Q: What does r2SCAN meta-GGA give for cubic Ti2IrPd (Fm-3m)?
A: The unscreened plasma energy of free electrons is 4.70 eV, the lowest plasmon is 11.44 eV, the sunlight absorbed by an opaque piece is 43 %, the daylight through a 10 nm film is 39 % and the mean interband ε2 from 800 to 2500 nm is 43.

Q: What does r2SCAN meta-GGA give for monoclinic LaAu2Sn3 (C2/m)?
A: The unscreened plasma energy of free electrons is 2.91 eV, the least unscreened plasma energy over polarisations is 2.40 eV, the lowest plasmon is 12.59 eV, the plasmonic quality −ε1/ε2 at 633 nm is 0.28, the sunlight absorbed by an opaque piece is 37 % and the daylight through a 10 nm film is 20 %.

Q: What does r2SCAN+rVV10 give for orthorhombic IrIn6Bi2 (Amm2)?
A: The unscreened plasma energy of free electrons is 4.37 eV, the least unscreened plasma energy over polarisations is 2.94 eV, the lowest plasmon is 12.53 eV, the plasmonic quality −ε1/ε2 at 633 nm is 0.41, the sunlight absorbed by an opaque piece is 31 % and the daylight through a 10 nm film is 14 %.

Q: What does r2SCAN meta-GGA give for monoclinic Ca3PtGe3 (C2/m)?
A: The unscreened plasma energy of free electrons is 3.03 eV, the least unscreened plasma energy over polarisations is 1.97 eV, the lowest plasmon is 13.75 eV, the sunlight absorbed by an opaque piece is 55 %, the daylight through a 10 nm film is 32 % and the width of hyperbolic range is 0.00 eV.